First-principles data

[DFT (LDA)] AgGa (space group R-3m): density of states within about 0.2 eV of the Fermi level = 0.342 states/eV per atom, mean Fermi velocity = 10.84 10⁵ m/s
[DFT-r2SCAN] intermetallic AlVPd2 (space group P4/mmm, No. 123): density of states within about 0.2 eV of the Fermi level = 0.830 states/eV per atom, mean Fermi velocity = 3.382 10⁵ m/s, Drude plasma energy (mean over directions) = 5.231 eV, Drude plasma energy (in the basal plane) = 5.228 eV, Drude plasma energy (along c) = 5.239 eV, resistivity times mean free path, ρλ (mean over directions) = 8.076 10⁻¹⁶ Ω m²
[HSE06+BSE] YSeI (space group Pmmn, No. 59): binding energy of the lowest direct exciton = 0.416 eV, refractive index at 589 nm with excitons = 2.564
[MS-PBEl] intermetallic Zr3Mo (space group Cmmm, No. 65): density of states within about 0.2 eV of the Fermi level = 1.228 states/eV per atom
[AM05] GePtO4 (space group P2/m, No. 10) (remark: without LO-TO splitting): top optical phonon = 763 cm-1
[DFT-r2SCAN] Mo5W (space group P4/mmm): phonon-limited resistivity at 300 K = 6.2 μΩ cm
[r²SCAN+SOC] Ta2Zr2CN (space group P3m1, No. 156): computed band gap = 0.00 eV
[evGW@r²SCAN] BaPtSeO6 (space group P312, No. 149), lattice parameters set to BaPtTeO6 values: computed band gap = 4.23 eV
[DFT-PBEsol] Cd2AsI (space group I-42d, No. 122) (remark: doubtful): mean electronic relative permittivity = 8.464, long-wavelength refractive index (mean over directions) = 2.909
[DFT-r2SCAN] La2Br4ICl (space group Amm2, No. 38), applied [010]–[100] shear of +3.6%: energy relative to the unstrained cell = 2.512 meV/atom, shear stress = 0.657 GPa
[DFT-PBEsol] K3TaSe3S (space group Cm, No. 8): hole mass (harmonic mean over directions) = 1.345 m_e, shear modulus (Hill average) = 8.99 GPa, Young's modulus (Hill average) = 23.25 GPa, Poisson's ratio (Hill average) = 0.293, longitudinal speed of sound in a polycrystal = 2.877 km/s
[DFT-PBEsol] intermetallic Sc3Co (space group P6_3/mmc, No. 194): density of states within about 0.2 eV of the Fermi level = 1.446 states/eV per atom